crystal & system & theory & remark & result \\
\hline
amorphous Al₂O₃ surface with OH at an areal density of 7.2 nm⁻² & N atom (in a molecule with no bond to the surface; bonded to H and 2 C; donating an H bond to O) of intact adsorbed pyrrole, coverage 0.90 per nm² & PBEsol ΔSCF on r2SCAN+rVV10 geometries & one small patch, and a learned potential made the glass; the surface is metastable, as it has a lower form; a bond of the surface opens & N 1s binding energy (referenced to the vacuum level of the adsorbate-free surface, calibrated to one measured line) 404.80 eV \\
reaction NH3* → NH2* + H* on Ru(0001) precovered with 0.6 cymene per nm² & 1.59 nm² cell, cymene: p-cymene & RPBE//rev-vdW-DF2 & any barrier to entering the layer is left out & transition-state energy relative to the gas-phase reactant 0.82 eV \\
gaseous TaHF3⁻ & singlet, anion of: trifluorohydridotantalum & ωB97M-V//ωB97X-D3(BJ) & - & electronic energy of the triplet state with respect to the singlet state 0.40 eV \\
W_5/α-cristobalite SiO₂(101), F coverage 4.9 per nm² & lowest form found, unreacted with the surface & r2SCAN+rVV10 & this method missed its lab check; rests on an intact structure that is metastable against reacting with the surface & E_b = [n E_adatom/slab − E_cluster/slab − (n − 1) E_slab]/n 4.14 eV; energy per atom relative to the bulk metal 3.96 eV; E_bind per atom, free-atom reference (positive = stable) 4.40 eV; energy to split into supported clusters of 3 and 2 atoms 7.49 eV \\
Cu at the Σ9 (114)[1-10] symmetric tilt grain boundary in fcc Rh & substituting for Rh 1.7 Å from the boundary plane, one solute atom per 1.23 nm² & r²SCAN & this method missed its lab check & impurity segregation energy with respect to the substitutional position in bulk Rh (negative = attractive) -0.25 eV \\
non-crystalline In–Ga–Zn oxide with [In]:[Ga]:[Zn] = 4:1:1 & O atom (bonded to 2 Ga and 1 Zn; 2.39 Å from the defect) at interstitial H (charge -1; as a hydroxyl; nearest metals Zn at 2.5 Å, In at 2.8 Å, In at 2.8 Å, Ga at 3.0 Å and Ga at 3.1 Å) & r²SCAN & such values missed their lab check; a learned potential made the glass; it may ionize in a larger cell; metals trap two of the electrons, and in HSE06 such forms are almost never as stable as charge +1; the sign means little, as η is near 1 & ¹⁷O quadrupolar coupling constant C_Q 4.80 MHz; electric-field-gradient (EFG) asymmetry η 0.91 \\
the gas-phase reaction Sn(iPr)(NMe2)3 + HF → Sn(iPr)F(NMe2)2 + HNMe2 & - & PBE0-D3(BJ) & not checked against measurements & ΔrH(298 K) -68.5 kJ mol⁻¹; reaction entropy change at 298 K, 1 bar 44 J/(mol K) \\
gas-phase dissociation Mo(cod)(CO)2⁺ → Mo(cod)(CO) + CO⁺ & cod: 1,5-cyclooctadiene & ωB97M-V//ωB97X-D3(BJ) & not checked against measurements & reaction energy for dissociation at 0 K 9.79 eV \\